First-principles data

Q: What does r²SCAN give for Sr2AsI (space group R-3m)?
A: The lowest optical phonon at the zone centre (negative if imaginary) is 57.09 cm⁻¹.

Task: estimate the PBEsol result for Tl2ZrF6 (space group P-3m1) (pressurized to 2.5 GPa).
Answer: lowest optical phonon at the zone centre (negative if imaginary) 44.15 cm⁻¹, mean electronic relative permittivity 3.237, long-wavelength refractive index (mean over directions) 1.799 and birefringence (extraordinary less ordinary index) -0.045

Task: estimate the r²SCAN result for Cs2RbAsF6 (space group Fm-3m) (+0.8% uniaxial strain along [110]).
Answer: lowest optical phonon at the zone centre (negative if imaginary) -76.49 cm⁻¹

Task: estimate the r²SCAN result for B3N2P (space group I-4m2) (ε_biax = -0.75% in the (110) plane).
Answer: lowest optical phonon at the zone centre (negative if imaginary) 368.5 cm⁻¹

Task: estimate the rev-vdW-DF2 result for 1T-PdTe2.
Answer: lowest optical phonon at the zone centre (negative if imaginary) 79.12 cm⁻¹

Q: What does r²SCAN give for InGa3As3N (space group Pm)?
A: The lowest optical phonon at the zone centre (negative if imaginary) is 59.32 cm⁻¹.

Task: estimate the PET-MAD-S 1.6 (machine-learned potential) result for ordered Sc0.5Al0.5N (space group P4/mmm) (ε_biax = +1.6% in the (001) plane).
Answer: lowest optical phonon at the zone centre (negative if imaginary) 79.41 cm⁻¹

Task: estimate the HSE06+D3(BJ) result for ZrReS4 (space group Cm).
Answer: lowest optical phonon at the zone centre (negative if imaginary) 128.6 cm⁻¹

Task: estimate the SevenNet-0 (machine-learned potential) result for TiNbGa6 (space group P4/mmm).
Answer: lowest optical phonon at the zone centre (negative if imaginary) 53.51 cm⁻¹

Q: What does r²SCAN give for Be2C3 (space group Pnnm) (uniaxial ε_[010] = +3.6%, ε⊥ = 0)?
A: The lowest optical phonon at the zone centre (negative if imaginary) is 257.3 cm⁻¹, the mean electronic relative permittivity is 6.867 and the long-wavelength refractive index (mean over directions) is 2.621.

Task: estimate the PBEsol result for ScGaN2 (space group Cm) (-2% uniaxial strain along [010]).
Answer: lowest optical phonon at the zone centre (negative if imaginary) 130.7 cm⁻¹

Task: estimate the PBEsol result for PtN2 (space group Pa-3) (-1.5% uniaxial strain along [001]).
Answer: lowest optical phonon at the zone centre (negative if imaginary) 181.6 cm⁻¹, mean electronic relative permittivity 17.77 and long-wavelength refractive index (mean over directions) 4.215